Calculated properties

Formula, Symmetry, Functional, Orientationally averaged ρλ figure of merit [10⁻¹⁶ Ω m²], in-plane ρλ product [10⁻¹⁶ Ω m²], ρλ product along [001] [10⁻¹⁶ Ω m²], VRH Poisson's ratio, Polycrystalline longitudinal elastic wave velocity vl [km/s], Polycrystalline transverse sound velocity [km/s]
trigonal CuAgLi, P3m1, PBEsol, 8.931, 7.240, 16.76, 0.333, 4.127, 2.064